According to PBEsol on r2SCAN+rVV10 geometries, perovskite SrZrO3:Y,F (1 Y_Zr + 1 F_O per 8 f.u.) (most favorable arrangement found, cell and ions relaxed, space group P1, referred to pseudo-cubic axes a ≤ b ≤ c) (remark: not checked against measurements) has a mean Born effective charge of F along a of -2.26 e, a mean Born effective charge of F along b of -1.32 e and a mean Born effective charge of F along c of -1.21 e.